Simulation summary

Cr4OF11 (space group P1)
functional: r2SCAN+U
closest Cr–O contact distance: 1.78 Å
closest Cr–F contact distance: 1.90 Å

tetragonal Mg2PtAu4 (space group #139)
functional: r2SCAN
average volume of magnesium atoms by Bader partitioning: 5.9 Å^3
average volume of platinum atoms by Bader partitioning: 21.2 Å^3
average volume of gold atoms by Bader partitioning: 23.6 Å^3

GdOs2Si2 (space group I4/mmm)
functional: r2SCAN
ε2^inter(3 eV): 10
ε2^inter(5 eV): 10

La6Al2Ge (space group P-62m)
functional: r2SCAN
number of electrons in occupied 5d states per La atom: 2.2
mean energy of the filled lanthanum 5d states measured from the Fermi level: -1.31 eV
number of electrons in occupied 4f states per La atom: 0.1
mean energy of the filled lanthanum 4f states measured from the Fermi level: -0.93 eV
number of electrons in occupied 3p states per Al atom: 2.1
mean energy of the filled aluminum 3p states measured from the Fermi level: -1.06 eV

monoclinic Rb3PrTm2Se6 (space group #12)
functional: r2SCAN+rVV10
number of electrons in occupied 4p states per Rb atom: 6.0
occupied Rb 4p band centre relative to the VBM: -10.50 eV
number of electrons in occupied 5d states per Pr atom: 1.8
number of electrons in occupied 5d states per Tm atom: 1.8
number of electrons in occupied 4p states per Se atom: 4.9
occupied Se 4p band centre relative to the VBM: -1.51 eV

tetragonal BaPdAuIn2 (space group #129)
functional: r2SCAN
ε2^inter(0.5 eV): 63
ε2^inter(0.75 eV): 56
ε2^inter(1 eV): 40
ε2^inter(1.25 eV): 25
ε2^inter(1.5 eV): 21
ε2^inter(2 eV): 13

tetragonal Mn2Ir5SnB2 (space group #127)
functional: r2SCAN
number of electrons in occupied 5p states per Sn atom: 2.8
mean energy of the filled tin 5p states measured from the Fermi level: -5.24 eV
number of electrons in occupied 2p states per B atom: 2.6
mean energy of the filled boron 2p states measured from the Fermi level: -5.75 eV

rhombohedral ThHTeBr (space group #160)
functional: HSE06
theoretical band gap Eg: 2.58 eV